formula  functional  remark  energy of the substitutional Si above the most stable state of Si there [eV]  energy of the pair of substitutional Si and a vacancy on Mo sites above the most stable state of Si there [eV]  energy of the Si interstitial or interstitialcy above the most stable state of Si there [eV]
Si diffusion along the Σ13 (431)[-111] symmetric tilt grain boundary in bcc Mo  RPBE  the same calculation in r2SCAN missed its lab check  0.00  1.40  0.94